Computed values

crystal & system & theory & remark & solute segregation energy from a bulk interstitial position in TiSi$_2$ (negative for binding) [eV] \\
\hline
B interstitial at the (101) twin boundary of C54-type TiSi$_2$ & most stable interstitial site, one solute atom per 0.80 nm², with a the shortest axis and c the longest & r2SCAN & not checked against measurements & 0.22 \\